Calculated properties

compound  space group  case  theory  total spin-up minus spin-down population of the Fe atoms [electrons]  total spin-up minus spin-down population of the Ga atoms [electrons]  total spin-up minus spin-down population of the Li atoms [electrons]  total spin-up minus spin-down population of the O atoms [electrons]
β-gallia  No. 12  Li-Fe pair (Li_i–Fe_Ga), net charge +1, electron spin 5/2, host Ga site with 6 bonds to O averaging 2.00 Å, symmetry close to C1  r2SCAN on HSE06 geometries  4.21  0.04  0.01  0.75